Computed values

With PBE+D3(BJ), we obtain for Ga2In2SSe3 in P3m1 a mean electron effective mass of 0.10 electron masses.

With DFT (PBEsol), we obtain for ordered Cs0.5Rb1.5Se3 in Cm (-4.5% biaxial strain in the (001) plane) a mean electron effective mass of 0.46 electron masses.

With DFT (PBEsol), we obtain for ordered Si2.5Ge0.5N4 in Pm (+2.4% uniaxial strain along [010]) a mean electron effective mass of 0.49 electron masses.

Calculations on CoLiOSe in R3m (at 4.5 GPa) with PBE+U yield a mean electron effective mass of 2.24 electron masses.

Calculations on HfAl2BaO6 in I-42m with revTPSS yield a mean electron effective mass of 1.65 electron masses.

With DFT (PBEsol), we obtain for Mg4Pb4S7Se in Cm (-1% biaxial strain in the (100) plane) a mean electron effective mass of 0.72 electron masses.

Calculations on HfSn2GeP4 in Cm with DFT (PBE) yield a mean electron effective mass of 0.53 electron masses.

With DFT-LDA, we obtain for ordered Ge0.3Si0.7 in Cm (+2% biaxial strain in the (100) plane, other dimensions held) a mean electron effective mass of 0.25 electron masses.

Calculations on Pt3AlAgO8 in R3m with DFT (PBEsol) yield a mean electron effective mass of 1.05 electron masses.

Calculations on ordered CdS0.5Se0.5 in R3m with DFT (PBEsol) yield a mean electron effective mass of 0.07 electron masses.

Calculations on Sc2GeSiO7 in Cm with DFT-LDA yield a mean electron effective mass of 2.19 electron masses.

With DFT (PBE), we obtain for ordered Cs0.5Li1.5S in P-3m1 (+1% biaxial strain in the (0001) plane) a mean electron effective mass of 0.44 electron masses.

Calculations on AlGa3B2N6 in Cm with DFT (PBEsol) yield a mean electron effective mass of 0.39 electron masses.

With r2SCAN meta-GGA, we obtain for Al2O3 in Pna21 (-2% biaxial strain in the (001) plane) a mean electron effective mass of 0.40 electron masses.

With MS2, we obtain for Ta2VNbO10 in Amm2 a mean electron effective mass of 1.22 electron masses.

Calculations on CsSrBr3 in P1 with DFT-LDA yield a mean electron effective mass of 0.33 electron masses.